DFT results

With TM, we obtain for the neutral Sb vacancy (V_Sb) in Bi2Sr4Sb (I-42d, No. 122) (28 atoms per supercell, pure elements as reference) (remark: doubtful: it includes the strain energy of another functional's geometry) a defect formation energy of 1.04 eV.

With MACE-MPA-0 (machine-learned potential), we obtain for the (0001) face of Cu3Ni2Pt (R-3m, No. 166) (18.8 Å thick film) a surface energy of 1.19 J/m2.

With r2SCAN+SOC, we obtain for Tl substituting for In (site 1 of 2) in Mg12AuIn3 (P4/mmm) (1 in 6) a substitution energy of 0.17 eV.

With r2SCAN+D3(BJ), we obtain for the neutral Mo vacancy (V_Mo) in MoTiS3Se (R3m, No. 160) (supercell size: 24 atoms) a density of states within about 0.4 eV of the Fermi level of 0.463 states/eV per atom.

With DD-r2SCANH, we obtain for BiSbSSe2 (Pm, No. 6) a calculated band gap of 0.82 eV.

With DFT-PBEsol, we obtain for AlGaZn2La (Imm2, No. 44) a volume of 19.1 Å³/atom.

With optB88-vdW, we obtain for the (110) face of In3Ag2 (C2/m, No. 12) (9.0 Å thick film) (remark: doubtful) a density of states within about 0.2 eV of the Fermi level of 0.387 states/eV per atom.

With SG4, we obtain for the (0001) face of Pd3Te2 (R32, No. 155) (5.3 Å thick film) (remark: doubtful: it includes the strain energy of another functional's geometry) a surface energy of 1.06 J/m2.

With DFT-PBEsol, we obtain for the (10-10) face of La3Te2S (P-3m1, No. 164) (11.2 Å thick film) a density of states within about 0.2 eV of the Fermi level of 0.883 states/eV per atom.

With rVV10, we obtain for a neutral Zr-on-Nb antisite (Zr_Nb) in Nb2ZrHfS8 (C2/m, No. 12) (24 atoms per supercell, pure elements as reference) a defect formation energy of -1.63 eV.

With DFT (r2SCAN), we obtain for Sn substituting for As (site 1 of 5) in Ga3Al2As5 (Cm) (1 in 15) a calculated widest gap near the Fermi level of 0.606 eV and a calculated gap between filled and empty levels of 0.000 eV. In experiments on Al0.40Ga0.60As (alloy, F-43m), the band gap is 1.92 eV (film, 296 K, band-edge photoluminescence peak energy, composition by AES).

Calculations on the (001) face of PtCoSi2 (P2_1, No. 4) (14.1 Å thick film) with DFT-PBEsol yield a surface energy of 1.27 J/m2.

With MACE-MPA-0 (machine-learned potential), we obtain for C substituting for N (next to 6 Nb) in Nb3MoN4 (P-6m2) (1 in 16) a substitution energy of 1.03 eV.

Calculations on a neutral Cd-on-Pb antisite (Cd_Pb) in CdPbOCl2 (P2_1/c, No. 14) (40 atoms per supercell, pure elements as reference) with MACE-MPA-0 (machine-learned potential) yield a defect formation energy of 1.20 eV.

Calculations on a Mn substitutional on Fe (Mn_Fe) in H2FePO5 (C2/c, No. 15) (1/4 substitution) with hybrid DFT (HSE06) (remark: not the ground state) yield a substitution energy of -0.65 eV.

Calculations on a Pt substitutional on Al (Pt_Al) (site 1 of 3) in Al4CO4 (Cmc2_1, No. 36) (1/24 substitution) with SCAN+rVV10 yield a net spin moment of the cell of 1 μB and a largest spin moment on one atom of 0.370 μB.